DFT results

According to DFT-r2SCAN, Si at the Σ3 CSL twist boundary on the (110) plane of bcc W (solute in place of W, solute density per area 2.35 nm⁻²) has a closest Si-W approach of 2.64 Å, a q_Bader(Si solute) of -0.45 e and a normal expansion relative to the clean grain boundary of -0.06 Å.